Computed values

| crystal | space group | case | method | result |
|---|---|---|---|---|
| ScRhTe | F-43m | - | the relaxation of a second structure type (r²SCAN) | DFT energy gap difference (PbFCl-type minus starting phase) -0.84 eV; volume change on transformation to the PbFCl-type structure -4.7 % |
| intermetallic MgCoGa | Imma, No. 74 | (110) surface plane | GGA-PBEsol | work function φ 4.00 eV |
| Ta2MoOs | Fm-3m | - | r²SCAN | density 16.60 g/cm^3; decomposition energy (negative if stable) -85 meV per atom; cohesion energy 7.87 eV atom⁻¹; D(EF) 0.25 per eV per atom |
| dilithium telluride (Li₂Te) | P6₃/mmc, No. 194 | - | diffusion Monte Carlo on cohesion (with LDA's fixed nodes, against r²SCAN) | DMC correction to the cohesive energy 0.11 eV atom⁻¹ |
| Sc6SiS5 | C2/m | - | r²SCAN | rigidity modulus 62 GPa; elastic modulus 153 GPa |
| strontium gallium oxide (Sr₃Ga₂O₆) | I4/mmm, No. 139 | - | a photovoltaic cell's simulation (drift-diffusion, with HSE06's gap and AMSET on r²SCAN's bands) | laser power converter efficiency at a wavelength of 520 nm 0.00 % |
| intermetallic Fe₅Ni₃ | Cmmm, No. 65 | - | r²SCAN | rigidity modulus 77 GPa; elastic modulus 202 GPa |
| intermetallic MnRh₄Sn₆ | I4̄2m, No. 121 | (001) surface plane | r²SCAN | surface energy per unit area 1.22 J m-2 |